YAsO₃ in R3m
functional: r²SCAN
average volume per atom: 17.4 Å3/atom

Sc₂ZnGeN₄ in I4̄, under biaxial strain of +2.4% in the (110) plane
functional: HSE06
theoretical direct band gap: 3.956 eV